compound  symmetry  system  theory  remark  result
HfZrO4  P21  interstitial B, an ordered alloy  G₀W₀@r2SCAN + r2SCAN relaxation energies  a lower state may be missing; the host's gap may be too narrow; not converged with the cell's size; not checked against measurements  transition level above valence band (+1/-1) 4.31 eV
zinc-blende GaAs  F-43m  Ge on As's site, in its lowest form at each charge  hybrid DFT (HSE06)  -  change in formation energy at a hydrostatic volume change of -1.5% (charge -1, Fermi level at the valence band top) 12 meV; change in formation energy at a hydrostatic volume change of +1.5% (charge -1, Fermi level at the valence band top) -13 meV; change in formation energy at -2% biaxial strain in the (001) plane (charge -1, Fermi level at the valence band top) -64 meV; change in formation energy at +2% biaxial strain in the (001) plane (charge -1, Fermi level at the valence band top) -160 meV; change in formation energy at -1% strain under uniaxial stress along [110] (charge -1, Fermi level at the valence band top) -55 meV; change in formation energy at +1% strain under uniaxial stress along [110] (charge -1, Fermi level at the valence band top) -39 meV
V_O with added F near the a-HfO₂/a-InGaZn₄O₇ interface  -  at a depth of 6.7 Å in amorphous InGaZn₄O₇ from interface 1  hybrid DFT (HSE06)  one site in one model; a lower structure may be missing; not checked against measurements  binding energy (positive if bound) relative to interstitial F 6.1 Å into the amorphous InGaZn4O7 (Fermi level at the VBM of amorphous InGaZn4O7) 0.89 eV; binding energy (positive if bound) relative to interstitial F 6.1 Å into the amorphous InGaZn4O7 (Fermi level at mid-gap of amorphous InGaZn4O7) 0.89 eV; binding energy (positive if bound) relative to interstitial F 6.1 Å into the amorphous InGaZn4O7 (Fermi level at the CBM of amorphous InGaZn4O7) 0.89 eV
Pd3Tl2S2  R-3m  r2SCAN structure  LAK  -  product ρλ of resistivity and mean free path (constant mean free path, along a) 24.9 ×10⁻¹⁶ Ω m²; product ρλ of resistivity and mean free path (constant mean free path, along c) 23.5 ×10⁻¹⁶ Ω m²; product ρλ of resistivity and mean free path (constant mean free path, from the conductivity's mean over directions) 24.4 ×10⁻¹⁶ Ω m²
polar orthorhombic (Pca21) ZrO2 with Gd on 3.12% of the cation sites, Sc on 3.12% of the cation sites and compensating vacancies on 1.56% of the O sites  -  stress-free, one quasi-random Zr30GdScO63 cell, uniform polarization reversal with oxygen crossing the cation planes, through Pbcm  r2SCAN+rVV10  -  mean travel of the anions relative to the cations 0.713 Å; effective charge of an anion over its travel -2.01 e
4H-silicon carbide  P6₃mc, #186  Mnᵢ, 4H polytype, charge state +1  DFT-PBEsol  -  distance from Mn to Si (the 3 nearest Si) 2.11 Å; stretching force constant between Mn and Si (the 3 nearest Si) 13.4 eV/Å²; distance from Mn to C (the 3 nearest C) 2.14 Å; stretching force constant between Mn and C (the 3 nearest C) 7.4 eV/Å²; distance from Mn to C (the 4th to 6th nearest C) 2.21 Å; stretching force constant between Mn and C (the 4th to 6th nearest C) 4.1 eV/Å²
Si₃₆O₇₅H₆ model of amorphous SiO₂ with a 1:6 OH-to-Si ratio  -  one H2O molecule, guest at the saddle point in one glass model's migration bottleneck, inside a ring with 7 Si and 7 O members, centred 2.25 Å from the nearest atom before gas insertion, tightest contact H to O 1.62 Å  r2SCAN+rVV10  the glass is a bond-switching model; a lower path may be missing  harmonic wavenumber of the guest with the glass held still (highest mode) 3590 cm-1; harmonic wavenumber of the guest with the glass held still (2nd highest mode) 3550 cm-1; harmonic wavenumber of the guest with the glass held still (3rd highest mode) 1630 cm-1; harmonic wavenumber of the guest with the glass held still (4th highest mode) 670 cm-1; harmonic wavenumber of the guest with the glass held still (5th highest mode) 610 cm-1; harmonic wavenumber of the guest with the glass held still (6th highest mode) 590 cm-1
an isolated pair of neutral Cl and Bi atoms  -  lowest electronic state found, head-on collision, by centre-of-mass energy  scalar-relativistic Hartree-Fock  not checked against measurements  distance of closest approach (at 300 eV) 0.879 Å; distance of closest approach (at 1000 eV) 0.630 Å; distance of closest approach (at 3000 eV) 0.4382 Å
NH₂/NH-terminated β-Si₃N₄(0001) (6.0 NH₂ nm⁻², 6.0 NH nm⁻²)  -  band of the bend of CH bonded to two C and Hf (the 4th highest in wavenumber of 5 such; 2 modes per cell) at the reacting site after the step N-H* + HfCp(NMe2)3 → N-Hf(C5H5)(NMe2)2* + HNMe2, cell covering 1.5 square nanometres  r2SCAN+rVV10  such values missed their lab check in r2SCAN+rVV10; the product may have lower forms  harmonic wavenumber of the band's lowest mode 905 cm-1; harmonic wavenumber of the band's highest mode 924 cm-1
NbH2Cp adsorbed on Si-terminated NbSi2(10-12)  -  -  r2SCAN+rVV10//rev-vdW-DF2  the same calculation in rev-vdW-DF2 missed its lab check; the surface itself rearranges  formation energy (against Nb(s), CH4(g) and H2(g)) 3.04 eV
organosilicate glass (SiCOH) with CH2 as a quarter of its bridges (modelled as Si32C16O48H32)  -  reaction Si-O + HCl → Si-Cl + H-O of one molecule with one Si-O bond, at one 1.62 Å bond picked as typical, with the attacked Si bonded to 3 O and 1 C, and the leaving O to 2 Si at an angle of 142° to the bond  rev-vdW-DF2 on r2SCAN+rVV10 geometries  barely checked against measurements; the glass is a bond-switching model; probably about 0.2 eV too low, to judge by coupled cluster on molecules; the highest of 2 saddles; the attacked bond doesn't fully break; a higher saddle may lie on the way  transition-state energy (relative to the free gas and the empty glass) 1.74 eV; activation barrier (from the molecule's lowest state beside the bond) 1.93 eV
CH₂NC on Co(0001)  -  -  r2SCAN+rVV10//rev-vdW-DF2  the same calculation in rev-vdW-DF2 missed its lab check  formation energy (against CH4(g), NH3(g) and H2(g)) 3.91 eV
α-quartz silica  P3₂21, #154  C_O-Cuᵢ pair, charge +1, spin 1, about C1 symmetry, nucleus: O with 2 Si at 1.64 to 1.68 Å and 1 Cu at 2.05 Å, 2.6 Å from the atom with the most spin  DD-PBE0 on HSE06 geometries  the ground state is unsure  isotropic ¹⁷O hyperfine coupling a -25.6 MHz; axial ¹⁷O hyperfine coupling b (A∥ = a + 2b) -5.56 MHz; net spin on the atom (in its Voronoi cell) 0.065 electrons
gas-phase electron-impact dissociative ionization e + GaCl₃(CO) → GaCl₂(CO)⁺ + Cl + 2e  -  -  ωB97M-V//ωB97X-D3(BJ)  not checked against measurements  thermochemical threshold energy at 0 K 11.74 eV
dissociative ionization channel e⁻ + SnH₂(AsH₃)(g) → SnH₂⁺(g, loosely bound fragments) + AsH₃(g) + 2 e⁻  -  -  CCSD(T)//ωB97X-D3(BJ)  not checked against measurements  thermochemical threshold energy at 0 K 8.21 eV
InP(110) slab, initially bare, with F surface coverage of 16.3 atoms per square nanometre  -  reaction F(g) → F(surface), simulation cell with a 1.47 nm² cross-section parallel to the surface  RPBE//r2SCAN+rVV10  r2SCAN+rVV10 missed its lab check on metals; a rebuilt layer, which a real surface needn't reach  mean reaction energy (from zero up to this coverage) -4.01 eV
tetragonal perovskite barium titanate  -  Mo_Ba  r2SCAN with HSE06 band edges  the perfect host is probably unstable at 0 K; a further charge may be stable  highest stable charge 4 e; lowest stable charge 1 e
Si dangling bond (backed by two O and one Ge) near the interface of SiO2 on Ge(001)  -  1.1 Å into the amorphous SiO2 from interface 2, total charge 0, reaction: Si• + H2O → Si-OH + H  r2SCAN+rVV10 + transition-state theory with a kT/h prefactor  one path at one site in one model; the released atom ends up bonded, not free; more than one step, with one saddle converged; not checked against measurements  log10 of the zero-point-corrected reverse rate per second (at 125 °C) 3.4; log10 of the zero-point-corrected reverse rate per second (at 400 °C) 7.5
cubic Al (aluminum)  Fm-3m, #225  La_Al at the (111) intrinsic stacking fault  PBEsol on rescaled r2SCAN geometries (VASP)  not checked against measurements  segregation energy (on the site nearest the fault plane, negative if bound) -0.417 eV
Si-doped Ge (Fd-3m, 3.4×10²⁰ cm⁻³, 0.781 at.% substitutional Si)  -  neutral dopants on a regular lattice, r2SCAN cell of the dopant-free crystal, SOC off, L valley used for the CBM  TASK on r2SCAN geometries  not checked against measurements  energy of the conduction valley at Γ relative to the band edge (undoped host) -0.077 eV; change on doping in the energy of the conduction valley at Γ relative to the band edge 0.013 eV; energy of the conduction valley at 0.81 of the way from Γ to X relative to the band edge (undoped host) 0.439 eV; change on doping in the energy of the conduction valley at 0.81 of the way from Γ to X relative to the band edge -0.008 eV
gas-phase dissociation GaMe2(PH3) → GaMe2 + PH3  -  -  ωB97M-V//ωB97X-D3(BJ)  not checked against measurements  bond dissociation energy at 0 K 0.21 eV
amorphous 1:3:6 indium-gallium-zinc oxide  -  Zn atom (bonded to 4 O; 3.79 Å from the defect) at interstitial H (charge -1; as a hydroxyl; nearest metals Zn at 2.3 Å, Zn at 2.4 Å, Ga at 2.4 Å, Zn at 2.7 Å and Zn at 2.9 Å)  HSE06 on r2SCAN geometries  such values missed their lab check; a learned potential made the glass; metals trap two of the electrons, and in HSE06 such forms are almost never as stable as charge +1  quadrupole coupling C_Q of ⁶⁷Zn 23.8 MHz
gaseous Mo(NtBu)2(NH2)  -  name: amidobis(tert-butylimido)molybdenum  r2SCAN-D4//ωB97X-D3(BJ)  not checked against measurements  vertical ionization energy 6.94 eV; adiabatic ionization energy 6.49 eV; vertical electron affinity 0.71 eV; adiabatic electron affinity 0.95 eV; anion vertical detachment energy 0.92 eV
reaction of aqueous VO(OH)₃ with C₃H₄O₄ to form VO(C₃H₂O₄)(OH)(H₂O)₂  -  ligand, in any protonation state: malonate  LC-ωPBE-D3(BJ)/SMD//B3LYP-D4 with no outer waters  not checked against measurements, and ωB97M-V/SMD's mean absolute error on binding constants is 8.1 log units  log10 of the equilibrium constant at 25 °C -5.2